DFT results

Calculations on a P atom occupying a Ge lattice site (site 1 of 3) in orthorhombic ordered Ge1.5Si1.5C2 [Imm2, no. 44] (1 in 15) with LDA (remark: doubtful: it includes the strain energy of another functional's geometry) yield an energy of substitution of 0.7 eV.